Compound	System	Functional	Remark	tr(ε<sub>∞</sub>)/3
tetragonal (P42/nmc) HfO2 with uncompensated vacancies on 3.12% of the O sites	stress-free, Hf32O62 cell	HSE06 hybrid DFT	not checked against measurements	4.77